DFT-HSE06 predicts that N on O's site near the interface of monoclinic HfO2(001) on amorphous SiO2 (0.5 Å into the monoclinic HfO2 from interface 2, at a site bonded to 2 Hf + 1 Si) (remark: one site in one model; this method missed its lab check) has a vertical level above valence band of monoclinic HfO2 (charge 0 to -1) of 3.52 eV, a relaxation energy after the vertical transition (charge 0 to -1) of 1.38 eV, a vertical level above valence band of monoclinic HfO2 (charge -1 to 0) of 0.82 eV, a relaxation energy after the vertical transition (charge -1 to 0) of 1.32 eV and a mass-weighted displacement ΔQ between the charge states (0/-1) of 3.9 amu^½ Å.